DFT results

Within PET-OMAD-S (machine-learned potential), Ti3CN2 [I4/mmm] is found to have an elastic constant C44 of 152.0 GPa, a ν_VRH of 0.228, a polycrystalline longitudinal elastic wave velocity vl of 9.691 km s⁻¹, a vt (polycrystal) of 5.750 km s⁻¹ and a Debye temperature from elastic constants of 896.3 K.
GaCuNiRu [F-43m] was studied in HISS, where its elastic constant C44 equals 127.3 GPa and its ν_VRH equals 0.325.